tetragonal NaSrV2F11 (sodium strontium vanadium fluoride) (I4/m) by PBE+U → energy of formation -3.17 eV/atom
TiSn3S5Se3 (P3m1) by LDA (remark: doubtful: it includes the strain energy of another functional's geometry) → energy of formation -0.63 eV/atom
GeZrO4 (P-4m2) by PBEsol → energy of formation -2.42 eV/atom
cubic Ge5SnN8 (F-43m) by SevenNet-0 (machine-learned potential) → energy of formation 0.04 eV/atom
trigonal intermetallic RhCo (P3m1) by PBEsol → energy of formation 0.08 eV/atom
tetragonal LaSi2NbO8 (I-4m2) by MACE-MPA-0 (machine-learned potential) → energy of formation -2.92 eV/atom
orthorhombic Co2NiSi6 (cobalt nickel silicide) (Immm) by LDA → energy of formation -0.60 eV/atom
Cs2SnPbCl6 (P4/mmm) by r2SCAN+D3(BJ) (remark: doubtful: it includes the strain energy of another functional's geometry) → energy of formation -1.74 eV/atom